First-principles data

Al₄ZrTi₂O₁₂ in R3̄ by SevenNet-l3i5 (machine-learned potential) -> VRH shear modulus G 105.7 GPa, Young's modulus (Voigt–Reuss–Hill average) 272.0 GPa, elastic stiffness coefficient c11 362.2 GPa, elastic stiffness coefficient c12 163.3 GPa, elastic stiffness coefficient c13 134.8 GPa, elastic stiffness coefficient c33 328.2 GPa
MnIr₃Al₂ in P3̄m1 by MACE-MPA-0 (machine-learned potential) -> VRH shear modulus G 97.46 GPa, Young's modulus (Voigt–Reuss–Hill average) 259.3 GPa, elastic stiffness coefficient c11 413.2 GPa, elastic stiffness coefficient c12 194.9 GPa, elastic stiffness coefficient c13 157.3 GPa, elastic stiffness coefficient c33 448.1 GPa
Ba₃Sr₃TiO₈ in C2/m by SevenNet-l3i5+D3(BJ) (machine-learned potential) -> VRH shear modulus G 45.77 GPa, Young's modulus (Voigt–Reuss–Hill average) 115.8 GPa, highest Γ-point phonon frequency of the simulation cell 533.8 cm-1, Poisson's ratio νH in the Hill approximation 0.265, polycrystalline longitudinal sound velocity 5.334 km s⁻¹, transverse sound velocity vt of the polycrystalline aggregate 3.018 km s⁻¹
NaSrAs in F-43m by MACE-MPA-0 (machine-learned potential) -> VRH shear modulus G 16.76 GPa, Young's modulus (Voigt–Reuss–Hill average) 42.69 GPa, elastic stiffness coefficient c11 57.50 GPa, elastic stiffness coefficient c12 18.41 GPa, elastic stiffness coefficient c44 15.12 GPa, Poisson's ratio νH in the Hill approximation 0.274
YSeF (yttrium fluoroselenide) in P6̄m2 by WC -> VRH shear modulus G 51.24 GPa, Young's modulus (Voigt–Reuss–Hill average) 131.6 GPa, elastic stiffness coefficient c11 190.7 GPa, elastic stiffness coefficient c12 99.81 GPa
TaTe₂Se₂ in Pma2 by MACE-MPA-0 (machine-learned potential) -> VRH shear modulus G 24.42 GPa, Young's modulus (Voigt–Reuss–Hill average) 59.55 GPa, highest Γ-point phonon frequency of the simulation cell 190.3 cm-1, enthalpy of mixing ΔH_mix from the P4/mcc end members TaTe₄ and TaSe₄ 13.06 meV per atom, Poisson's ratio νH in the Hill approximation 0.219, polycrystalline longitudinal sound velocity 3.018 km s⁻¹
YSc₅SiSe₃S₂ in Cm by PET-MAD-S 1.6 (machine-learned potential) -> VRH shear modulus G 53.31 GPa, Young's modulus (Voigt–Reuss–Hill average) 131.4 GPa, highest Γ-point phonon frequency of the simulation cell 380.7 cm-1, Poisson's ratio νH in the Hill approximation 0.233, polycrystalline longitudinal sound velocity 5.892 km s⁻¹, transverse sound velocity vt of the polycrystalline aggregate 3.478 km s⁻¹
ZrTa₃W₈ in P3m1 by EAM (force field) -> VRH shear modulus G 97.21 GPa, Young's modulus (Voigt–Reuss–Hill average) 255.7 GPa, highest Γ-point phonon frequency of the simulation cell 268.5 cm-1, enthalpy of mixing ΔH_mix from the P63/mmc end members TaW₂ and ZrW₂ -13.54 meV per atom, Poisson's ratio νH in the Hill approximation 0.315, polycrystalline longitudinal sound velocity 4.714 km s⁻¹
Be3ZnTe3S in R3m by DFT (PBEsol) -> VRH shear modulus G 38.41 GPa, Young's modulus (Voigt–Reuss–Hill average) 95.95 GPa, enthalpy of mixing ΔH_mix from the P4̄3m end members Be₃ZnTe₄ and Be₃ZnS₄ 58.79 meV per atom, Poisson's ratio νH in the Hill approximation 0.249, polycrystalline longitudinal sound velocity 4.823 km s⁻¹, transverse sound velocity vt of the polycrystalline aggregate 2.788 km s⁻¹
CsCrSe₂ in R3m by hybrid DFT (HSE06) -> VRH shear modulus G 28.04 GPa, Young's modulus (Voigt–Reuss–Hill average) 69.71 GPa, elastic stiffness coefficient c11 84.17 GPa, elastic stiffness coefficient c12 25.48 GPa, elastic stiffness coefficient c13 23.15 GPa, elastic stiffness coefficient c33 95.79 GPa
Ba3CaSe4 in Cmmm by PET-MAD-S 1.6 (machine-learned potential) -> VRH shear modulus G 26.24 GPa, Young's modulus (Voigt–Reuss–Hill average) 65.09 GPa, Poisson's ratio νH in the Hill approximation 0.240, polycrystalline longitudinal sound velocity 4.041 km s⁻¹, transverse sound velocity vt of the polycrystalline aggregate 2.362 km s⁻¹, ΘD (elastic) 241.0 K
MgAlGaSe₂Te₂ in C2 by PET-OMat-S+D3(BJ) (machine-learned potential) -> VRH shear modulus G 17.31 GPa, Young's modulus (Voigt–Reuss–Hill average) 44.19 GPa, highest Γ-point phonon frequency of the simulation cell 342.6 cm-1, enthalpy of mixing ΔH_mix from the C2 end members MgGa₂Se₂Te₂ and MgAl₂Se₂Te₂ 1.550 meV per atom, Poisson's ratio νH in the Hill approximation 0.276, polycrystalline longitudinal sound velocity 3.524 km s⁻¹
Ti₂Ru₅Al₃ in P2/m by PET-OMat-S (machine-learned potential) -> VRH shear modulus G 95.16 GPa, Young's modulus (Voigt–Reuss–Hill average) 246.3 GPa, Poisson's ratio νH in the Hill approximation 0.294, polycrystalline longitudinal sound velocity 6.351 km s⁻¹, transverse sound velocity vt of the polycrystalline aggregate 3.431 km s⁻¹, ΘD (elastic) 472.9 K
Sr₃In₃SnGe₂H₃ in R3 by PET-OMAD-S+D3(BJ) (machine-learned potential) -> VRH shear modulus G 29.02 GPa, Young's modulus (Voigt–Reuss–Hill average) 71.85 GPa, highest Γ-point phonon frequency of the simulation cell 1095 cm-1, enthalpy of mixing ΔH_mix from the P3m1 end members SrInGeH and SrInSnH 2.441 meV per atom, Poisson's ratio νH in the Hill approximation 0.238, polycrystalline longitudinal sound velocity 3.814 km s⁻¹
1T-PtS2 in P-3m1 by rVV10 -> VRH shear modulus G 36.16 GPa, Young's modulus (Voigt–Reuss–Hill average) 88.59 GPa, elastic stiffness coefficient c11 193.7 GPa, elastic stiffness coefficient c12 58.14 GPa, elastic stiffness coefficient c13 30.12 GPa, elastic stiffness coefficient c33 34.40 GPa
Ba₃In₂P₄ in C2/m by SevenNet-0 (machine-learned potential) -> VRH shear modulus G 13.56 GPa, Young's modulus (Voigt–Reuss–Hill average) 35.74 GPa, highest Γ-point phonon frequency of the simulation cell 283.7 cm-1, Poisson's ratio νH in the Hill approximation 0.317, polycrystalline longitudinal sound velocity 3.312 km s⁻¹, transverse sound velocity vt of the polycrystalline aggregate 1.713 km s⁻¹
Hg4ZnS5 in I-4m2 by SevenNet-0+D3(BJ) (machine-learned potential) -> VRH shear modulus G 12.11 GPa, Young's modulus (Voigt–Reuss–Hill average) 33.92 GPa, elastic stiffness coefficient c11 77.23 GPa, elastic stiffness coefficient c12 38.45 GPa, elastic stiffness coefficient c13 52.95 GPa, elastic stiffness coefficient c33 71.75 GPa
MnBeSe2 in P-4m2 by SevenNet-l3i5 (machine-learned potential) -> VRH shear modulus G 25.01 GPa, Young's modulus (Voigt–Reuss–Hill average) 67.06 GPa, Poisson's ratio νH in the Hill approximation 0.341, polycrystalline longitudinal sound velocity 4.939 km s⁻¹, transverse sound velocity vt of the polycrystalline aggregate 2.428 km s⁻¹, ΘD (elastic) 290.9 K
MnFe₃Pt₄Ni₅ in Cm by PET-OMat-S (machine-learned potential) -> VRH shear modulus G 73.39 GPa, Young's modulus (Voigt–Reuss–Hill average) 194.0 GPa, highest Γ-point phonon frequency of the simulation cell 263.3 cm-1, enthalpy of mixing ΔH_mix from the I4/m end members Fe₄Pt₄Ni₅ and Mn₄Pt₄Ni₅ -1.339 meV per atom, Poisson's ratio νH in the Hill approximation 0.322, polycrystalline longitudinal sound velocity 4.672 km s⁻¹
Y₂Co₂In in P4/mbm by PET-OMat-S (machine-learned potential) -> VRH shear modulus G 36.46 GPa, Young's modulus (Voigt–Reuss–Hill average) 94.39 GPa, elastic stiffness coefficient c11 115.1 GPa, elastic stiffness coefficient c12 42.48 GPa, elastic stiffness coefficient c13 66.65 GPa, elastic stiffness coefficient c33 110.8 GPa
Ag₂SiS₃ in Cmc2₁ by PET-OMAD-S (machine-learned potential) -> VRH shear modulus G 16.78 GPa, Young's modulus (Voigt–Reuss–Hill average) 46.18 GPa, highest Γ-point phonon frequency of the simulation cell 556.5 cm-1, Poisson's ratio νH in the Hill approximation 0.376, polycrystalline longitudinal sound velocity 4.293 km s⁻¹, transverse sound velocity vt of the polycrystalline aggregate 1.914 km s⁻¹
CaPt₂Ga₂ in I4/mmm by PET-OMat-S (machine-learned potential) -> VRH shear modulus G 18.14 GPa, Young's modulus (Voigt–Reuss–Hill average) 51.11 GPa, elastic stiffness coefficient c11 101.4 GPa, elastic stiffness coefficient c12 77.79 GPa, elastic stiffness coefficient c13 94.03 GPa, elastic stiffness coefficient c33 140.0 GPa
Co₃PtCu₅ in Fmm2 by MACE-MPA-0 (machine-learned potential) -> VRH shear modulus G 64.15 GPa, Young's modulus (Voigt–Reuss–Hill average) 169.4 GPa, highest Γ-point phonon frequency of the simulation cell 228.1 cm-1, enthalpy of mixing ΔH_mix from the I4/mmm end members Co₄Cu₅ and Pt₄Cu₅ -13.93 meV per atom, Poisson's ratio νH in the Hill approximation 0.320, polycrystalline longitudinal sound velocity 4.801 km s⁻¹
RuRh5Al6 in Immm by PET-OMat-S (machine-learned potential) -> VRH shear modulus G 112.6 GPa, Young's modulus (Voigt–Reuss–Hill average) 282.8 GPa, Poisson's ratio νH in the Hill approximation 0.256, polycrystalline longitudinal sound velocity 6.553 km s⁻¹, transverse sound velocity vt of the polycrystalline aggregate 3.755 km s⁻¹, ΘD (elastic) 522.0 K
Y₄Cd₂MgZnAs₄O₄ in I4̄2m by SevenNet-0 (machine-learned potential) -> VRH shear modulus G 23.31 GPa, Young's modulus (Voigt–Reuss–Hill average) 62.67 GPa, highest Γ-point phonon frequency of the simulation cell 472.9 cm-1, enthalpy of mixing ΔH_mix from the P4̄m2 end members Y₂CdZnAs₂O₂ and Y₂CdMgAs₂O₂ -0.899 meV per atom, Poisson's ratio νH in the Hill approximation 0.344, polycrystalline longitudinal sound velocity 4.160 km s⁻¹
MnFe5PdNi3 in P4mm by PET-OMat-S (machine-learned potential) -> VRH shear modulus G 87.06 GPa, Young's modulus (Voigt–Reuss–Hill average) 202.2 GPa, elastic stiffness coefficient c11 246.6 GPa, elastic stiffness coefficient c12 -30.21 GPa, elastic stiffness coefficient c13 67.26 GPa, elastic stiffness coefficient c33 202.8 GPa
Cu₂Bi₂O₂SSe in P4mm by MACE-MPA-0+D3(BJ) (machine-learned potential) -> VRH shear modulus G 34.14 GPa, Young's modulus (Voigt–Reuss–Hill average) 91.13 GPa, elastic stiffness coefficient c11 156.0 GPa, elastic stiffness coefficient c12 75.96 GPa, elastic stiffness coefficient c13 67.68 GPa, elastic stiffness coefficient c33 109.3 GPa
Pd₆Ag₂B in Fm3̄m by PET-OMat-S (machine-learned potential) -> VRH shear modulus G 46.29 GPa, Young's modulus (Voigt–Reuss–Hill average) 125.2 GPa, elastic stiffness coefficient c11 192.9 GPa, elastic stiffness coefficient c12 115.7 GPa, elastic stiffness coefficient c44 52.27 GPa, Poisson's ratio νH in the Hill approximation 0.352
Ti₂Pt₂Co₃Cu in Pm by EAM (force field) -> VRH shear modulus G 42.63 GPa, Young's modulus (Voigt–Reuss–Hill average) 117.9 GPa, highest Γ-point phonon frequency of the simulation cell 300.2 cm-1, enthalpy of mixing ΔH_mix from the P21/m end members TiPtCu₂ and TiPtCo₂ -1.572 meV per atom, Poisson's ratio νH in the Hill approximation 0.383, polycrystalline longitudinal sound velocity 4.472 km s⁻¹
Ni₇Al₃ in C2/m by MEAM (force field) -> VRH shear modulus G 82.70 GPa, Young's modulus (Voigt–Reuss–Hill average) 214.0 GPa, Poisson's ratio νH in the Hill approximation 0.294, polycrystalline longitudinal sound velocity 6.322 km s⁻¹, transverse sound velocity vt of the polycrystalline aggregate 3.417 km s⁻¹, ΘD (elastic) 502.6 K
Y3RhO7 in C2221 by SevenNet-l3i5 (machine-learned potential) -> VRH shear modulus G 50.61 GPa, Young's modulus (Voigt–Reuss–Hill average) 135.1 GPa, highest Γ-point phonon frequency of the simulation cell 609.7 cm-1, Poisson's ratio νH in the Hill approximation 0.334, polycrystalline longitudinal sound velocity 6.106 km s⁻¹, transverse sound velocity vt of the polycrystalline aggregate 3.046 km s⁻¹
GaAl₂N₂P in P3m1 by PET-OMAD-S (machine-learned potential) -> VRH shear modulus G 63.61 GPa, Young's modulus (Voigt–Reuss–Hill average) 164.4 GPa, elastic stiffness coefficient c11 212.8 GPa, elastic stiffness coefficient c12 89.44 GPa, elastic stiffness coefficient c13 72.15 GPa, elastic stiffness coefficient c33 300.6 GPa